Calculated properties

formula; symmetry; system; experiment; theory; remark; result
orthorhombic barium silicide; Pnma; -0.75% equibiaxial strain in (010); -; GGA-PBEsol; -; me* 0.33 m₀
C2N2O; Pbca; -; -; HSE06+D3(BJ); -; computed electronic band gap 6.77 eV
KSmSe2; R-3m; -; -; GGA-PBEsol; -; magnetization M 1.25 μ_B/atom
ordered Cd0.25Mg0.75S0.5Te0.5; R3m; -; -; r²SCAN; -; me* 0.21 m₀
cubic perovskite KYbF3; Pm-3m; -; -; GGA-PBEsol; -; "median of the energy distribution of optical transitions 15.51 eV; Poisson's ratio (Voigt–Reuss–Hill average) 0.286; aggregate compressional wave velocity VP 4.487 km/s; polycrystalline shear wave velocity 2.457 km/s; θD^el 322.7 K"
ordered Ga0.5Al0.5Se; P-6m2; -; -; r²SCAN+D3(BJ); -; E_form -0.75 eV/atom
Ce2CoRuSi2; P-4m2; -; -; mBEEF; -; magnetization M 0.32 μ_B/atom
Hg3Zn3Se4Te2; P3m1; -; -; DFT-LDA; -; mean atomic volume 27.0 Å3/atom
Ti5WMn4; P4/mmm; at 4 gigapascals; -; optB86b-vdW; -; D(E) averaged from about 0.2 eV below to about 0.2 eV above EF 1.126 states/eV per atom
cubic cadmium(II) selenide; F-43m; -; density 5.66 g/cm³ (zinc blende), a = 6.05 Å (β (cubic)); r²SCAN+D3(BJ); -; "crystallographic density Dx 5.585 g/cm^3; mean nearest-neighbour (NN) spacing 2.644 Å; cell parameter a 6.106 Å; shortest distance between cadmium and a neighbouring atom 2.644 Å"
RhAgCu2; Pmm2; -; -; r²SCAN+rVV10; doubtful: it includes the strain energy of another functional's geometry; E_form 0.15 eV/atom
MnPSiO; Pmc21; -; -; GGA-PBEsol; -; magnetization M 0.92 μ_B/atom
Na2VS2F; C2/m; +1.12% shear deformation between [010] and [100]; -; optPBE-vdW; -; computed electronic band gap 0.00 eV
AuAs3O6; P2/m; -; -; GGA-PBEsol; -; "crystallographic density Dx 6.558 g/cm^3; mean nearest-neighbour (NN) spacing 1.997 Å; cell parameter a 3.922 Å; unit cell dimension b 5.182 Å; lattice parameter c 6.552 Å; ∠(a, c) of the conventional cell 100.1 °"
MoAl; Pmma; -; -; optB86b-vdW; -; "D(E) averaged from about 0.2 eV below to about 0.2 eV above EF 0.568 states/eV per atom; mean Fermi speed 5.189 10⁵ m/s"
CdCoF5; Immm; FM state; -; SCAN; -; computed electronic band gap 0.85 eV
dicadmium stannate; Fddd; -; -; r²SCAN; -; "strong-absorption onset (α = 10 μm⁻¹) 2.603 eV; 589 nm reflectivity 15.37 %; real refractive index (589 nm) 2.234; extinction coefficient κ (λ = 589 nm) 0.316; real refractive index (193 nm) 2.016; extinction coefficient κ (λ = 193 nm) 0.696"
CdHg2Zn2Se5; R3m; on the lattice of CdHg2Zn2S5; -; Stillinger-Weber (force field); -; "arithmetic mean of the Voigt and Reuss shear moduli 25.40 GPa; VRH Young's modulus 69.37 GPa; stiffness matrix element C11 107.8 GPa; stiffness matrix element C12 63.59 GPa; stiffness matrix element C13 73.79 GPa; stiffness matrix element C33 151.3 GPa"
Ca2CdSn; Fm-3m; -; -; MGGAC; -; "589 nm reflectivity 50.60 %; real refractive index (589 nm) 2.325; extinction coefficient κ (λ = 589 nm) 2.788; real refractive index (193 nm) 0.754; extinction coefficient κ (λ = 193 nm) 1.530"
RuPt4NiSi4; Amm2; -; -; HSE12s; doubtful; D(E) averaged from about 0.2 eV below to about 0.2 eV above EF 0.259 states/eV per atom
MgNiAg4Si2S8; Amm2; -; -; HSE; -; largest atomic spin magnetic moment 1.555 μ_B
MoRuCo; Amm2; -; -; GGA-PBEsol; -; E_form 0.03 eV/atom
Na2ZrTeO6; R-3; -; -; MACE-MPA-0 (machine-learned potential); -; B0 116 GPa
LiAg2BiCl6; R3; -; -; r²SCAN; -; me* 0.89 m₀
C22H19NOSe; P1; -; -; HSE06+D3(BJ); -; computed direct band gap 3.138 eV
AgIn; Pm-3m; -; -; PET-OMAD-S (machine-learned potential); -; ΔE relative to P4mm 33.13 meV/atom
layered lithium chromite; -; under uniaxial strain of +1.6% in the [0001] direction, other dimensions fixed; -; GGA-PBEsol; not the ground state; lowest zone-center optical phonon frequency (negative if imaginary) 210.5 1/cm
ordered Ga0.5Al0.5Sb; P63mc; -; -; r²SCAN+D3(BJ); doubtful; D(E) averaged from about 0.2 eV below to about 0.2 eV above EF 0.235 states/eV per atom
SrCuSeF; P4/nmm; -1.5% equibiaxial strain in (001); -; DFT-LDA; -; me* 0.22 m₀
monoclinic tetrabromomethane; C2/c; at 2 gigapascals; -; rVV10; -; directionally averaged hole effective mass (harmonic mean) 4.061 m₀
CaNiSi2; Cmmm; -; -; r²SCAN; -; mean atomic volume 16.7 Å3/atom
CuAg2Se; C2/m; -; -; GGA-PBEsol; -; E_form 0.02 eV/atom